Computed values

* GaNiTa4(201) in P4/mcc, no spin: r2SCAN surface energy 2.9 J/m2
* Nb3S2(001) in I4/mmm: r²SCAN+rVV10 surface energy 0.3 J/m2
* LiSiB(10-10) in P6_3mc: r2SCAN surface energy 1.3 J/m2
* Sn3Ti5O(10-11) in P6_3/mcm: r2SCAN surface energy 1.4 J/m2
* IrNaS2(10-14) in R-3m: r2SCAN surface energy 0.7 J/m2
* NiTi2Zr(021) in Cmcm, no spin: r2SCAN surface energy 2.1 J/m2
* Ga8Cu3Mg3(011) in Immm: r2SCAN surface energy 0.9 J/m2
* Ni7Fe5(100) in P4/mmm: r2SCAN surface energy 2.6 J/m2
* Pt2FeTi(213) in I4/mmm: r2SCAN surface energy 2.4 J/m2
* V2Li3Sb4(21-30) in P6_3/mmc: PBEsol surface energy 0.9 J/m2
* Ca2Cd3Sn6 in Cmcm, (151) surface: r2SCAN surface energy 0.6 J/m2
* Ge3Te2S(10-11) in P-3m1: r²SCAN+rVV10 (remark: perhaps lowered by a distortion) surface energy 0.3 J/m2
* InZr4C3(10-10) in P6_3/mmc: r2SCAN surface energy 1.9 J/m2
* Ca3BN3(110) in P4/mmm: r²SCAN+rVV10 surface energy 0.8 J/m2
* Fe4NaB4(100) in P4_2/n: r2SCAN surface energy 1.6 J/m2
* SnAlMg14(10-11) in P-6m2: r2SCAN surface energy 0.7 J/m2
* sinoite (disilicon dinitride oxide), (221) surface plane: r2SCAN (remark: may be polar) surface energy 2.6 J/m2
* G-phase Fe16Ta6Si7(100) in Fm-3m: r2SCAN surface energy 2.5 J/m2
* Zr2Ag3F14(112) in C2/m: r2SCAN (remark: may be polar) surface energy 0.4 J/m2
* AlCo4Fe(11-2) in C2/m: r2SCAN surface energy 2.4 J/m2
* In8IrSc2(100) in P4/mmm: r2SCAN surface energy 0.9 J/m2
* La2TiN3 in Cmcm, (201) surface: r2SCAN (remark: perhaps lowered by a distortion) surface energy 0.9 J/m2
* La3ThH8 in Pm-3m, (110) surface: r2SCAN surface energy 1.1 J/m2
* ZnMoN2 in P63mc, (10-10) surface: r2SCAN surface energy 2.6 J/m2
* L10 iron platinum(100): r2SCAN surface energy 2.3 J/m2
* Na2PtSe2 in Cmc21, (010) surface: r²SCAN+rVV10 surface energy 0.6 J/m2
* Cu2PdTi2(111) in P4/nmm: r2SCAN surface energy 1.9 J/m2
* Pd5P(110) in C2/m: r2SCAN surface energy 1.3 J/m2
* Al12FeMn(011) in Amm2: r2SCAN surface energy 1.4 J/m2
* AlSr2O3F(001) in P4/nmm: r2SCAN surface energy 0.5 J/m2
* Al6Sr4O12S(110) in I-43m: r2SCAN surface energy 1.3 J/m2
* WRu7 in P-6m2, (20-21) surface: r2SCAN surface energy 3.2 J/m2